First-principles data

Q: What does G0W0@ωB97X-D3(BJ)//ωB97X-D3(BJ) give for gaseous (SiMeCl2)2 (name: 1,1,2,2-tetrachloro-1,2-dimethyldisilane) (remark: not checked against measurements)?
A: The ionisation energy of occupied level 12, counted from the highest, degenerate levels grouped is 23.2 eV, the ionisation energy of occupied level 13, counted from the highest, degenerate levels grouped is 25.1 eV and the ionisation energy of occupied level 14, counted from the highest, degenerate levels grouped is 25.8 eV.

Task: estimate the G0W0@ωB97X-D3(BJ)//ωB97X-D3(BJ) result for gaseous SiH(NSi2H6) (name: (disilylamido)hydridosilicon) (remark: not checked against measurements).
Answer: ionisation energy of occupied level 12, counted from the highest, degenerate levels grouped 26.2 eV

Q: What does G0W0@ωB97X-D3(BJ)//ωB97X-D3(BJ) give for gaseous PH2(OiPr) (name: isopropoxyphosphine) (remark: not checked against measurements)?
A: The ionisation energy of occupied level 12, counted from the highest, degenerate levels grouped is 20.8 eV, the ionisation energy of occupied level 13, counted from the highest, degenerate levels grouped is 22.8 eV, the ionisation energy of occupied level 14, counted from the highest, degenerate levels grouped is 25.1 eV and the ionisation energy of occupied level 15, counted from the highest, degenerate levels grouped is 31.6 eV.

Task: estimate the G0W0@ωB97X-D3(BJ)//ωB97X-D3(BJ) result for gaseous GeCl3(OMe) (name: trichloro(methoxy)germane) (remark: not checked against measurements).
Answer: ionisation energy of occupied level 12, counted from the highest, degenerate levels grouped 23.0 eV, ionisation energy of occupied level 13, counted from the highest, degenerate levels grouped 25.4 eV, ionisation energy of occupied level 14, counted from the highest, degenerate levels grouped 26.6 eV and ionisation energy of occupied level 15, counted from the highest, degenerate levels grouped 31.6 eV